Simulation summary

r2SCAN meta-GGA run on orthorhombic La6Pd2Sn in Immm finished: PDOS(E_F) of lanthanum 5d orbitals per eV per atom of La = 1.03, PDOS(E_F) of lanthanum 4f orbitals per eV per atom of La = 0.10, PDOS(E_F) of palladium 4d orbitals per eV per atom of Pd = 0.13, PDOS(E_F) of tin 5s orbitals per eV per atom of Sn = 0.027, PDOS(E_F) of tin 5p orbitals per eV per atom of Sn = 0.31